At the SCC-DFTB (tight binding) level, open-framework silicon (Si24) [#63] (under biaxial strain of -0.75% in the (001) plane) shows a lowest zone-centre optic mode frequency (negative when imaginary) of 61.98 cm⁻¹.
According to PBE+D3(BJ), S8VW3 [#187] (under biaxial strain of -2.25% in the (0001) plane) has a lattice parameter a of 3.080 Å, a unit-cell edge length c of 24.15 Å, a crystal density of 7.191 g/cm³, an average distance from each atom to its closest neighbor of 2.376 Å, a minimum distance from V to its nearest neighbors of 2.325 Å and a longest V bond length in the first coordination shell of 2.325 Å.
According to SevenNet-l3i5 (machine-learned potential), ordered Al0.5Ga0.5As [#26] has a volume of 23.8 Å3/atom.
According to DFT-LDA, ordered SnS1.5Se0.5 [#8] (Cm-ordered, unlike-pair fraction 38%) has a ΔHf of -0.48 eV atom⁻¹.
At the PET-OMat-S (machine-learned potential) level, AlCaHfO6Sr [#216] shows a lowest zone-centre optic mode frequency (negative when imaginary) of -125.5 cm⁻¹.
According to DFT-LDA, Au2CuSn3 [#12] (under biaxial strain of +1.5% in the (001) plane) has a mean density of states in a window of roughly ±0.4 eV centred on EF of 0.390 states/eV per atom.
At the GGA-PBE level, MgS2Sn [#123] shows a ΔHf of -0.80 eV atom⁻¹.
According to GGA-PBE, GeInSr [#62] (under uniaxial strain of +2% in the [100] direction) has a volume of 28.7 Å3/atom.
At the GGA-PBEsol level, NbTeF2 [P4/mmm] shows a mean density of states in a window of roughly ±0.2 eV centred on EF of 0.558 states/eV per atom, a mean carrier speed at the Fermi energy of 4.669 10⁵ m/s, a Hill shear modulus of 36.82 GPa, a polycrystalline Young's modulus (Hill) of 97.50 GPa, a C11 of 227.8 GPa and a C12 of 20.46 GPa.
At the HSEsol level, Al2As2GaP [#156] shows a theoretical lowest direct bandgap of 2.230 eV.
At the PET-OMat-S (machine-learned potential) level, CoFeNi3Pt3 [#115] shows a volume of 12.9 Å3/atom.
At the PET-OMat-S (machine-learned potential) level, Hf3O8Sn [#115] (under 2 GPa pressure) shows a volume of 11.3 Å3/atom.
At the GGA-PBEsol level, MgO4Sc2 [#139] shows a volume of 10.7 Å3/atom.
According to GGA-PBEsol, rutile TiO2 [P42/mnm] (+2% uniaxial strain along [100], other dimensions held) has an E_strained − E_unstrained of 3.148 meV per atom and a uniaxial stress σ (positive in tension) of 5.375 GPa.
At the MACE-MPA-0 (machine-learned potential) level, zinc gallate spinel (under uniaxial strain of +2% in the [111] direction) shows an E_strained − E_unstrained of 3.355 meV per atom and a uniaxial stress σ (positive in tension) of 4.994 GPa.
At the HSE06@PBE level, GeO6Si2 [#5] (under uniaxial strain of +2.4% in the [001] direction, other dimensions fixed) shows a theoretical energy gap of 6.64 eV.
According to GGA-PBEsol, GeN4OSeSi3 [#1] (P1-ordered, unlike-pair fraction 42%) has a relative energy vs. the P1 ordering with 46% heteroatomic pairs of 34.78 meV per atom.
According to MACE-MPA-0 (machine-learned potential), Na5Sr2As3 [I4/mmm] (remark: without LO-TO splitting) has a highest optical phonon frequency at Γ of 184 cm⁻¹.
According to GGA-PBE, O4TiV [#119] (under biaxial strain of -2% in the (110) plane) has an ε⊥ (normal to the (110) plane) of 2.105 %.
At the DFT-LDA level, praseodymium mononitride [#225] shows an electronic density of states at the Fermi level N(EF) of 3.958 states/eV per atom, a mean carrier speed at the Fermi energy of 0.414 10⁵ m/s, a spin polarization near the Fermi level of 99.52 % and a maximum spin magnetic moment on a single atom of 2.271 Bohr magnetons.
According to PBE+U, F4KMnNa [#123] has a net spin moment of 0.00 μB per atom.
According to GGA-PBE, Au3Cu4 [#44] (under biaxial strain of +1% in the (001) plane) has a mean density of states in a window of roughly ±0.2 eV centred on EF of 0.275 states/eV per atom.
According to r²SCAN, KS3Ta [#160] (under 8 GPa pressure) has a volume of 21.2 Å3/atom.
At the EAM (force field) level, Ag6AuPd [#123] (under uniaxial strain of -3% in the [001] direction, other dimensions fixed) shows an E_strained − E_unstrained of 7.147 meV per atom and a uniaxial stress σ (positive in tension) of -4.876 GPa.